DFT results

* the gas-phase reaction Ta(nBu)Cl4 → TaCl4 + nBu: a collision-limit estimate on r2SCAN-D4//PBE0-D3(BJ) (remark: not checked against measurements) log10 of an upper bound on the high-pressure rate constant in s⁻¹ (200 °C) -2.3, log10 of an upper bound on the high-pressure rate constant in s⁻¹ (300 °C) 1.7, log10 of an upper bound on the high-pressure rate constant in s⁻¹ (400 °C) 4.5
* amorphous SiO2 with 4.1 OH/nm², reaction OH* + pyrrole → NC4H4* + H2O, 1.45 nm² cell: r2SCAN+rVV10 (remark: this method missed its lab check on barriers; an approximate top, which may be no true saddle; one patch of a glass that a learned potential made; the slab has a lower form) transition-state energy (relative to the separated reactants) 0.81 eV
* gaseous Al(CH3CH(CH2)CH3)2F: PBE0-D3(BJ) Al-C distance (centre to ligand) 1.959 Å, Al-F distance (centre to ligand) 1.663 Å, intrinsic atomic orbital charge on the central Al 1.29 e, Bader charge on the central Al 2.35 e
* SiMe3(OEt) adsorbed on Si(100)-(2×1), with one OH and one H on each dimer, and every OH on the same side of the row, coverage 0.85 per nm², intact: ωB97M-V//r2SCAN+rVV10 (remark: not checked against measurements) adsorption energy (negative if bound) -0.75 eV
* CO2* → CO* + O* on Ru(0001) precovered with 9.8 × 10¹⁴ CO cm⁻², 1.02 nm² cell: harmonic transition-state theory on optB88-vdW//rev-vdW-DF2 (remark: the same calculation in rev-vdW-DF2 missed its lab check on clean surfaces' barriers; the barrier may be too high, as the path starts above the reactants' lowest state; any barrier to entering the layer is left out) log10 of the reaction probability per collision from the gas (300 °C, if the layer doesn't block it) -5.2
* isolated neutral Ag–W atom pair, lowest electronic state found, relative to the separate atoms: scalar-relativistic LDA (remark: not checked against measurements; lacks spin-orbit coupling, which matters here) interaction energy (1.8 Å apart) 4.469 eV, interaction energy (2 Å apart) 0.140 eV, interaction energy (2.2 Å apart) -1.640 eV, interaction energy (2.4 Å apart) -2.244 eV
* bare C54-TiSi2(001), MoCl5 adsorbed on a full inhibitor layer of (dimethylamino)trimethylsilane (bound by SiMe3(NMe2) → SiC3H9* + C2H6N*; 1.3 per nm²), 1.57 nm² cell: transition-state theory on optB88-vdW//r2SCAN+rVV10 (remark: not checked against measurements; the slab has a lower form; with estimated vibrations) Arrhenius activation energy of molecular desorption (400 °C) 6.38 eV, log10 of the rate constant of molecular desorption in s⁻¹ (250 °C) -42.1, log10 of the rate constant of molecular desorption in s⁻¹ (400 °C) -28.4, log10 of the rate constant of molecular desorption in s⁻¹ (550 °C) -19.7
* diamond-cubic Ge (Fd-3m, no. 227), substitutional oxygen (O_Ge), in its lowest form at each charge: HSE lowest principal value of the elastic dipole (positive if it expands the crystal) (charge -2, Fermi level at the valence band top) -14.1 eV, middle principal value of the elastic dipole (positive if it expands the crystal) (charge -2, Fermi level at the valence band top) 0.9 eV, highest principal value of the elastic dipole (positive if it expands the crystal) (charge -2, Fermi level at the valence band top) 2.4 eV
* amorphous In-Ga-O with In:Ga = 3:1, In atom (bonded to 5 O; to 6 O without the defect; 2.04 Å from the defect) at an O vacancy (charge 0; the missing O was bonded to 1 In and 2 Ga; nearest metals Ga at 1.6 Å, Ga at 1.9 Å, In at 2.0 Å, Ga at 3.2 Å and In at 3.2 Å): r²SCAN (remark: such values missed their lab check, which had only other elements; a learned potential made the glass; the sign means little, as η is near 1) quadrupole coupling C_Q of ¹¹⁵In 59 MHz, field-gradient asymmetry η 0.91
* perovskite BaTiO3 with 1 Y for Ti and 1 Ta for Ti in 8 formula units, lowest arrangement found, stress-free, space group Cm, pseudocubic axes a ≤ b ≤ c: GGA-PBEsol (remark: the same calculation in PBEsol on the r2SCAN+rVV10 structure missed its lab check) optical permittivity along a 5.48, optical permittivity along b 5.48, optical permittivity along c 5.19
* gaseous SiCl3(NSi2H6), name: trichloro(disilylamino)silane: ωB97X-D3(BJ) Hirshfeld charge on the central Si atom 0.39 e, least positive Hirshfeld charge on one Cl atom -0.09 e, most positive Hirshfeld charge on one Cl atom -0.07 e, Hirshfeld charge on the disilylamido ligand -0.14 e
* an isolated pair of neutral Cs and Pb atoms, lowest electronic state found, spin-unrestricted: scalar-relativistic r2SCAN (remark: spin-contaminated, so the true ground state's may differ) net number of unpaired spins (0.9 Å apart) 1
* aqueous cleavage of the Sn-O bond of Sn(OH)3-OSi(OH)3 (a cluster model of a silicate of Sn) by acid hydrolysis with H3O⁺, 3 further explicit waters, etchant at 1 mol/L, hydrolysis: B3LYP-D4/C-PCM (remark: this method missed its lab check; the metal has fewer neighbors than in many solids, so may react far more easily than its film; the metal may hold too few waters; ωB97M-V's barriers on metals are below measured ones; forms with a further bridge, which can be much lower, were left out) Gibbs energy rise at 25 °C (between the two points that set ωB97M-V's barrier) 43.4 kJ/mol
* amorphous InGaZnO4 (cooled at 3 K/ps), In atom (bonded to 6 O at 2.05 to 2.43 Å) (the higher in coupling of 2 such), defect-free, quenched sample 4: HSE06 on r2SCAN geometries (remark: such values missed their lab check, which had only other elements; a learned potential made the glass) quadrupole coupling C_Q of ¹¹⁵In 320 MHz
* Si46N32C26H28 model of a-SiCN:H at 21 at% H, one Ne atom, at one cell's bottleneck, in a ring of 6 Si, 3 C and 3 N atoms, centred 1.47 Å from the nearest atom of the undisturbed glass, closest contact Ne to H 1.87 Å: rev-vdW-DF2 on r2SCAN+rVV10 geometries (remark: not checked against measurements; the glass is a bond-switching model) barrier to permeation (highest point of the easiest path through the glass, relative to the free gas) 2.05 eV, barrier to diffusion (highest point of the easiest path through the glass, relative to the lowest site) 2.10 eV
* amorphous In-Ga-Zn-O (In:Ga:Zn = 3:1:1), O atom (bonded to 3 In and 1 Ga; 2.77 Å from the defect) at an O vacancy holding one H (charge -1; as H on metal; the missing O was bonded to 2 In and 1 Zn; nearest metals In at 1.6 Å, In at 2.1 Å, In at 2.2 Å, Zn at 2.6 Å and Zn at 3.1 Å): LAK on r2SCAN geometries (remark: such values missed their lab check; a learned potential made the glass; it may ionize in a larger cell; metals trap two of the electrons, and in HSE06 such forms are almost never as stable as charge +1) quadrupole coupling C_Q of ¹⁷O -1.89 MHz
* gas-phase reaction Si(OMe)3(acac) → Si(OMe)2(acac) + OMe, acac: acetylacetonato: a collision-limit estimate on ωB97M(2)//PBE0-D3(BJ) (remark: not checked against measurements) log10 of an upper bound on the high-pressure rate constant in s⁻¹ (200 °C) -13.7, log10 of an upper bound on the high-pressure rate constant in s⁻¹ (300 °C) -7.9, log10 of an upper bound on the high-pressure rate constant in s⁻¹ (400 °C) -3.8
* zinc blende GaN doped with Ge on 18.8% of cation sites, charge-compensated by cation vacancies on 6.25% of cation sites, stress-free, one quasi-random Ga36Ge9N48 cell: GGA-PBEsol (remark: not checked against measurements) energy relative to the wurtzite phase 24.7 meV per formula unit
* amorphous Ta2O5 with 4.7 OH/nm², reaction Hf(NO3)4 → Hf(NO3)3* + NO3* (with one of the surface's OH pulled off it and onto the Hf), 1.27 nm² cell, gas at 10 Pa: transition-state theory on optB88-vdW//r2SCAN+rVV10 (remark: r2SCAN+rVV10 missed its lab check on sticking probabilities; one patch of a glass that a learned potential made; the slab has a lower form; with estimated vibrations) log10 of the rate constant of the reaction from the adsorbed state in s⁻¹ (250 °C) 0.6
* amorphous In-Zn-O with In:Zn = 1:2, Zn atom (bonded to 4 O and 1 H; to 5 O without the defect; 1.94 Å from the defect) at an O vacancy holding one H (charge +1; as H on metal; the missing O was bonded to 1 In and 2 Zn; nearest metals Zn at 1.9 Å, In at 2.0 Å, Zn at 2.0 Å, In at 3.2 Å and Zn at 3.3 Å): r²SCAN (remark: not checked against measurements; a learned potential made the glass; without the cell's charged background, about 0.2 eV higher per unit of positive charge; with the core hole its sign may differ) initial-state Zn 1s binding-energy shift (relative to its element's mean in the defect-free film) 0.55 eV, initial-state Zn 1s binding-energy shift (relative to the same atom without the defect) 0.89 eV
* NiAl(110) / TaN(0001) (WC type, Ta-terminated) coincidence interface containing interstitial B, most stable interstitial site, one solute atom per 1.51 nm², matched at 13:20 surface cells, rotated by 16.1°, TaN strained by 1.5% and -0.6%: r²SCAN (remark: not checked against measurements; an idealized interface, with no sites tried inside the TaN) segregation energy from an interstitial site in bulk NiAl (negative if bound) -3.33 eV
* amorphous Si3N4 surface with 4.3 NH2 nm⁻² and 4.3 NH nm⁻², RuO4 adsorbed on a full inhibitor layer of 2,2,6,6-tetramethyl-3,5-heptanedione (enol) (bound by Hthd + NH2* → C11H19O2* + NH3; 1.7 per nm²), 1.16 nm² cell, gas at 10 Pa: transition-state theory on r2SCAN+rVV10 (remark: not checked against measurements; its electronic state is in doubt; one patch of a glass that a learned potential made; the slab has a lower form; with estimated vibrations) log10 of the equilibrium fractional coverage by the intact molecule, ignoring reactions (250 °C) -7.0
* nitrided SiO2/4H-SiC (polar faces), Si dangling bond (backed by three C) (charge +1; 1.1 Å into the 4H-SiC from the interface at the Si face (0001) of 4H-SiC; nearest its centre are Si at 0.0 Å, C at 1.8 Å and C at 1.8 Å) in a stack: PBEsol on HSE06 geometries (remark: atoms' shifts narrowly missed their lab check; one small model of the interface) initial-state Si 2p binding-energy shift caused by the defect (one atom 0.0 Å from the defect's centre) 1.71 eV, initial-state C 1s binding-energy shift caused by the defect (mean over 2 atoms 1.8 Å from the defect's centre, the lower in value of 2 sorts there) 0.96 eV, initial-state C 1s binding-energy shift caused by the defect (one atom 1.8 Å from the defect's centre, the higher in value of 2 sorts there) 1.05 eV, initial-state Si 2p binding-energy shift caused by the defect (one atom 2.8 Å from the defect's centre) 0.73 eV, initial-state Si 2p binding-energy shift caused by the defect (mean over 2 atoms 2.9 Å from the defect's centre) 0.68 eV, initial-state Si 2p binding-energy shift caused by the defect (mean over 5 atoms 3.1 Å from the defect's centre) 0.52 eV
* aqueous reaction with reactants H3PO4 and SiH2(OH)(SiH3) and products H2O and P(O)(OH)2(OSiH2SiH3), undissociated molecules at 1 mol/L in pure water, no explicit solvent: LC-ωPBE-D3(BJ)/SMD//B3LYP-D4 (remark: checked against only a few measurements) Gibbs energy of reaction at 25 °C -0.7 kJ/mol
* gas-phase dissociation CoCp(CO)⁺ → CoCp⁺ + CO: ωB97M-V//ωB97X-D3(BJ) (remark: not checked against measurements; unsure, as CCSD(T) disagrees; a ground state's spin is unsure) dissociation energy at 0 K 1.29 eV
* clean NiAl(110) slab, Cl atom (in Cl2HSi; bonded to Si; one of 2 alike) of reacted SiHCl3 (split into Cl2HSi (on Ni) and Cl (on Al and Ni)), coverage 1.08 per nm²: RPBE ΔSCF on r2SCAN+rVV10 geometries (remark: not checked against measurements; other products may be lower) core-level Cl 2p3/2 binding-energy shift (relative to Cl bonded to Si in gaseous SiHCl3, after adding the adsorbate-free surface's work function) -2.76 eV
* bare Rh(111), surface Rh atom (bonded to 9 Rh, and to Zr of the adsorbate; 0.1 Å below the adsorbate-free surface's top heavy atom) beside intact adsorbed ZrCl4, coverage 1.01 per nm²: r2SCAN on r2SCAN+rVV10 geometries Bader charge of Rh (ground state) -0.32 e, Bader charge of Rh (with the core hole, counting its charge) -0.38 e
* cubic BN, sodium interstitial (Na_i): HSE (remark: this charge state isn't settled) distance from the Na atom to its nearest neighbour, B (charge -1) 1.80 Å
* gas-phase reaction AlH2(acac) → AlH(acac) + H, acac: acetylacetonate: PBE0-D3(BJ) (remark: not checked against measurements) reaction enthalpy at 298 K 330.2 kJ/mol, reaction entropy at 298 K and 1 bar 109 J/(mol K)
* W substituting for one Mo atom at a depth of 3.0 Å in Mo(100): rev-vdW-DF2 (remark: this method missed its lab check on pure metals) substitution energy (W taken from solid W, Mo returned to solid Mo) -0.01 eV, segregation energy (from the like site 4.6 Å deep, negative if this site is favored) -0.02 eV
* clean α-Al2O3(0001), surface Al atom (bonded to 3 O, and to O of the adsorbate; 0.2 Å above the adsorbate-free surface's top heavy atom) beside intact adsorbed acetylacetone (enol), coverage 0.73 per nm²: HSE06 ΔSCF on r2SCAN+rVV10 geometries (remark: at best metastable, as a reacted form is lower) core-level Al 2p3/2 binding-energy shift (relative to the substrate's own line) 0.50 eV
* OSG network (SiCOH) of composition Si27C18O45H54 with 1.5 silicon atoms per CH3 group, reaction Si-O + HBr → Si-Br + H-O of one molecule with one Si-O bond, at one 1.62 Å bond picked as typical, with the attacked Si bonded to 3 O and 1 C, and the leaving O to 2 Si at an angle of 150° to the bond: PBE0-D3(BJ) on r2SCAN+rVV10 geometries (remark: barely checked against measurements; the glass is a bond-switching model; probably about 0.2 eV too low, to judge by coupled cluster on molecules) transition-state energy (relative to the free gas and the empty glass) 1.32 eV, activation barrier (from the molecule's lowest state beside the bond) 1.58 eV